Computed values

Crystal & Space group & System & Functional & Remark & Result \\
\hline
CuAu-type InGaAs2 & - & arsenic-on-gallium antisite defect & r2SCAN+rVV10 with HSE06 band edges & - & ZPL for capture of a valence-band hole (initial charge state 0) 0.46 eV; E_rel (h⁺ capture at q = 0) 0.12 eV; mean phonon energy of the q → q + 1 hole-capture transition with q = 0 20 meV; lower bound to the Huang-Rhys S factor for hole capture at a centre in charge state 0 6.0; classical nonradiative hole-trapping barrier (defect charge 0 before capture) 0.24 eV; emission peak energy for radiative hole capture in charge state 0 0.34 eV \\
hexagonal Ti5Si3 & - & isolated Sb solute atom & r2SCAN meta-GGA & it replaces Si; with a chemical potential of -2.13 eV for the replaced atom & impurity solution energy relative to its pure element -1.21 eV \\
bismuth indium sulfide (Bi3In5S12) & #12 & indium-on-bismuth antisite defect, Wyckoff position 4i (0.45, 0, 0.29), at the chemical potential limit that most favours the defect & r2SCAN with HSE06 band edges & further charges may be stable & formation energy at the VBM for charge state 0 0.60 eV; formation energy at the VBM for charge state -1 2.37 eV; formation energy at the VBM for charge state -2 4.03 eV \\
Cu2AlBSe4 & I-4 & (101) surface, ending in Se over B, Se and Al, from the bulk band edges & r2SCAN meta-GGA & - & ionization energy 5.36 eV \\
Ni5O4(AsO4)2 (110) & #12 & outermost layer half a plane of Ni, subsurface O & r2SCAN meta-GGA & - & Ni magnetic moment (topmost sites, within atomic spheres) 0.48 Bohr magnetons \\
Tb2SiCl2 & #164 & interstitial chlorine, optimal growth conditions for forming the defect & r2SCAN+rVV10 with HSE06 band edges & - & formation energy at the VBM for charge state 0 2.19 eV; formation energy at the VBM for charge state -1 2.22 eV \\
BaP2O6 & #19 & - & r2SCAN meta-GGA & - & dNN(P–O) 1.48 Å; dNN(Ba–O) 2.77 Å \\
C11H10Cl2CuIN2S2 & P-1 & (100) surface, ending in H (out of CH) over S (out of CS), C (out of CH), H (out of CH), H, C, S, C (out of CS), C, C (out of CH) and H & r2SCAN+rVV10 & - & E_surf 0.13 J m-2 \\
Ba3MgSb2O9 & #194 & antimony-on-magnesium antisite defect & r2SCAN with HSE06 band edges & further charges may be stable & FWHM at 300 K of the luminescence from hole capture by a centre of charge +1 0.67 eV \\
Nb-Ru compound NbRu & #123 & (001) facet, outermost layer half a plane of Ru, subsurface Nb & r2SCAN meta-GGA & - & vacuum work function 3.95 eV \\
barium oxide (BaO) & - & neutral oxygen vacancy, rock-salt, q = 0 & RPA+ on HSE06's orbitals & HSE06's own value at that k-point differs by 0.33 eV from that with the cell's usual sampling, so the defect's levels disperse or its state differs; this method missed its lab check & formation energy referenced to half an isolated O2 molecule 6.52 eV \\
CoAs2 & Pnnm & (100) surface, ending in As over Co & r2SCAN meta-GGA & - & scalar surface stress ½ Tr f (positive if tensile) 0.6 N/m \\
scandium chromium carbide (ScCrC2) & #194 & neutral chromium vacancy, Cr-rich & r2SCAN meta-GGA & - & E_f (unrelaxed) 2.29 eV; Δμ_tot 0.2 Bohr magnetons \\
Cu2SiTe3 (010) & #9 & outermost layer half a plane of Cu2Te2, subsurface CuSiTe2 & r2SCAN+rVV10 & - & scalar surface stress ½ Tr f (positive if tensile) 0.0 N/m \\
magnesium beryllium telluride (MgBe2Te3) & #9 & interstitial magnesium & r2SCAN+rVV10 with HSE06 band edges & - & number of unpaired electrons per defect of charge +2 0.00; number of unpaired electrons per defect of charge +1 1; number of unpaired electrons per defect of charge 0 0.00 \\
BiGaTeO6 & P312 & O vacancy, in the growth that favours it most & r2SCAN with HSE06 band edges & further charges may be stable & formation energy ΔEf with the Fermi level at the center of the bandgap 1.38 eV \\
scandium germanide (Sc5Ge4) & #62 & isolated Ga solute atom & r2SCAN meta-GGA & it replaces Ge & enthalpy of solution at saturation 0.43 eV; solute relaxation volume 0.6 Å³ per solute atom \\
BaSi2O5 & C2/c & (10-1) surface, ending in O (out of SiO) over Ba, half a plane of O, Si (out of SiO) and O, from the bulk band edges & r2SCAN meta-GGA & - & ionization energy 5.81 eV \\
Mg-Au-Sn compound Mg3Au2Sn & #123 & (101) facet, outermost layer Au, subsurface Mg & r2SCAN meta-GGA & - & scalar surface stress ½ Tr f (positive if tensile) 1.1 N/m \\
BaCa2Te3 & P-3m1 & (10-11) surface, ending in half a plane of Te over Ca, Te and Ba, from the bulk band edges & r2SCAN+rVV10 & - & ionization energy 4.92 eV \\
yttrium tin fluoride (YSnF7) & #14 & (100) facet, outermost layer F, subsurface F, from the bulk band edges & HSE06 hybrid DFT & - & electron affinity χ 4.56 eV \\
Nb-Mo-Rh compound Nb2MoRh & #123 & (001) facet, outermost layer half a plane of Rh, subsurface Nb & r2SCAN meta-GGA & - & E_surf 2.31 J m-2 \\
CdMoTeO6 & P-421m & N on O's site, site 4e at 0.28 0.78 0.79, in the growth that favours it most & r2SCAN+rVV10 with HSE06 band edges & further charges may be stable & formation energy ΔEf with the Fermi level at the center of the bandgap 3.16 eV \\
TlAl(SO4)2 (01-14) & #164 & outermost layer 2 O, subsurface O, from the bulk band edges & r2SCAN meta-GGA & - & ionization energy 7.00 eV \\